LDA on rescaled PBEsol geometries gives the step edge parallel to [1-10] between (110) terraces of cubic rhodium [Fm-3m] (unreconstructed, one layer high) (remark: the same calculation in r2SCAN+rVV10 missed its lab check; not converged with the slab's thickness or the k-mesh) a step formation energy β per unit length extrapolated to infinite terrace width from 5.7–13.2 Å wide terraces of -0.9 meV/Å.